## Nb₂Ti₂CN₃ (C2/m, no. 12), (010) facet, d_slab = 4.6 Å
PET-OMat-S (machine-learned potential) results
surface energy per unit area: 2.59 J/m²

## fluorite cerium dioxide, (110) facet, d_slab = 9.5 Å
PBEsol+D3(BJ)+U results
remark: doubtful: it includes the strain energy of another functional's geometry
surface energy per unit area: 1.71 J/m²
experimental value: CeO2 (Fm-3m): mean surface energy 1.16 J/m² (surface enthalpy, anhydrous surface, averaged over facets, calorimetry on nanoparticles)

## Ir₂Sc₄Si (R3̄m, no. 166), (0001) facet, d_slab = 14.6 Å
MACE-MPA-0 (machine-learned potential) results
surface energy per unit area: 1.11 J/m²

## AlPt₄Sc₂Si (Amm2, no. 38), (010) facet, d_slab = 7.1 Å
DFT-HSE06 results
remark: doubtful: it includes the strain energy of another functional's geometry
surface energy per unit area: 1.92 J/m²

## Fr₂AsOF₅ (I4mm, no. 107), (100) facet, d_slab = 9.5 Å
DFT-PBEsol results
remark: doubtful: the cell isn't fully relaxed
surface energy per unit area: 0.13 J/m²

## Bi₄S₅Se (C2/m, no. 12), (010) facet, d_slab = 8.1 Å
DFT-r2SCAN results
surface energy per unit area: 0.25 J/m²

## Sc2GeN (P63/mmc), (11-20) surface, 8.0 Å film
DFT (LDA) results
remark: doubtful: it includes the strain energy of another functional's geometry
surface energy per unit area: 1.94 J/m²

## Na2CdGeO4 (I-4), (100) surface, 12.8 Å film
DFT-HSE06 results
remark: doubtful: it includes the strain energy of another functional's geometry
surface energy per unit area: 0.96 J/m²

## HoNi2B2C (I4/mmm), (100) surface, 5.2 Å film
SevenNet-0 (machine-learned potential) results
surface energy per unit area: 1.68 J/m²

## La3NPBi (P21/m), (010) surface, 8.6 Å film
DFT-r2SCAN results
surface energy per unit area: 0.93 J/m²

## NiPd₃Co₃ (R3m, no. 160), (112̄0) facet, d_slab = 6.5 Å
DFT-PBEsol results
surface energy per unit area: 2.11 J/m²

## Sn₃Pt₂Sc₃ (P6̄2m, no. 189), (101̄0) facet, d_slab = 19.3 Å
r²SCAN+SOC results
remark: doubtful: it includes the strain energy of another functional's geometry
surface energy per unit area: 1.43 J/m²

## MoTa₃Si₂ (Fmm2, no. 42), (110) facet, d_slab = 4.3 Å
DFT (LDA) results
remark: doubtful: it includes the strain energy of another functional's geometry
surface energy per unit area: 2.65 J/m²

## Sc2Mn2CSi2 (I4/mmm), (100) surface, 9.4 Å film
PET-OMat-S (machine-learned potential) results
surface energy per unit area: 1.61 J/m²

## WTi₂Si₂ (P4/mbm, no. 127), (101) facet, d_slab = 10.6 Å
r²SCAN+SOC results
surface energy per unit area: 2.63 J/m²

## AlIrF₆ (R3̄, no. 148), (101̄0) facet, d_slab = 7.1 Å
DFT (LDA) results
remark: doubtful: it includes the strain energy of another functional's geometry
surface energy per unit area: 1.46 J/m²